Crystal, System, Functional, Remark, Specific resistance of one spin channel alone (spin up) [fΩ m²], Specific resistance of one spin channel alone (spin down) [fΩ m²]
Mn at the Σ5 (210)[001] symmetric tilt grain boundary in fcc Cu, "substituting for Cu, 1.17 solute atoms per nm²", r2SCAN + Landauer transport, this method missed its lab check on pure metals' clean boundaries; what a magnetic solute adds depends strongly on the functional; may not be converged, 0.294, 0.398
the CsCl-type RuAl(110) / 14.3 O atoms per nm² / CsCl-type RuAl(110) junction, "listed from the bottom up, close-packed rows parallel", r2SCAN + Landauer transport, this method missed its lab check on sharp joins of pure metals; an idealized interface; it has moments that may be an artifact; a lower structure may exist, 13.2, 16.3
fcc Rh Σ11 (113)[1-10] symmetric tilt GB with Mn at the boundary, "substituted for Rh, areal solute concentration 2.78 atoms/nm²", PBEsol + Landauer transport, the same calculation in r2SCAN missed its lab check on pure metals' clean boundaries; what a magnetic solute adds depends strongly on the functional; may not be converged, 0.463, 0.623
Co substituting for Al at the Σ3 (112)[1-10] symmetric tilt grain boundary in CsCl-type NiAl, 1.24 solute atoms per nm², LDA + Landauer transport, the same calculation in r2SCAN missed its lab check on pure metals' clean boundaries; the functionals differ widely on the added resistance; what a magnetic solute adds depends strongly on the functional; may not be converged, 0.673, 0.953